| crystal | symmetry | functional | result |
|---|---|---|---|
| Hf2MoRu | P4/mmm | DFT-PBEsol | elastic stiffness constant C13 126.0 GPa; elastic stiffness constant C33 314.7 GPa; elastic stiffness constant C44 81.72 GPa; VRH Poisson's ratio 0.311; longitudinal sound velocity v_l (polycrystalline) 4.758 km s⁻¹; aggregate shear-wave velocity V_S 2.489 km s⁻¹ |
| ordered Hf2.5Zr0.5Co2 | P4/mmm | DFT-PBEsol | elastic stiffness constant C13 113.5 GPa; elastic stiffness constant C33 186.8 GPa; elastic stiffness constant C44 58.24 GPa; largest on-site spin moment 0.516 Bohr magnetons; VRH Poisson's ratio 0.338; longitudinal sound velocity v_l (polycrystalline) 4.248 km s⁻¹ |
| InGa3 | I4/mmm | DFT-PBEsol | elastic stiffness constant C13 48.09 GPa; elastic stiffness constant C33 61.62 GPa; elastic stiffness constant C44 2.39 GPa; VRH Poisson's ratio 0.447 |
| Fe2CuAl3 | P4/mmm | DFT-PBEsol | elastic stiffness constant C13 126.0 GPa; elastic stiffness constant C33 243.5 GPa; elastic stiffness constant C44 127.0 GPa; largest on-site spin moment 0.162 Bohr magnetons; VRH Poisson's ratio 0.265; longitudinal sound velocity v_l (polycrystalline) 7.038 km s⁻¹ |
| Fe2Co | P-3m1 | DFT-r2SCAN | elastic stiffness constant C13 109.1 GPa; elastic stiffness constant C33 353.7 GPa; elastic stiffness constant C44 91.32 GPa; largest on-site spin moment 2.845 Bohr magnetons; VRH Poisson's ratio 0.276; longitudinal sound velocity v_l (polycrystalline) 6.331 km s⁻¹ |
| ordered Ga0.2Al0.8As0.6Sb0.4 | I-4m2 | DFT-PBEsol | elastic stiffness constant C13 46.82 GPa; elastic stiffness constant C33 95.02 GPa; elastic stiffness constant C44 43.68 GPa; VRH Poisson's ratio 0.267; empirically estimated Vickers hardness 5.242 GPa; longitudinal sound velocity v_l (polycrystalline) 5.066 km s⁻¹ |
| RhCo2NiAl4 | R-3m | DFT-PBEsol | elastic stiffness constant C13 100.1 GPa; elastic stiffness constant C33 366.0 GPa; elastic stiffness constant C44 71.38 GPa; largest on-site spin moment 0.441 Bohr magnetons; VRH Poisson's ratio 0.304 |
| ZnSnO3 | R32 | DFT-PBEsol | elastic stiffness constant C13 110.7 GPa; elastic stiffness constant C33 248.1 GPa; elastic stiffness constant C44 52.57 GPa; VRH Poisson's ratio 0.352 |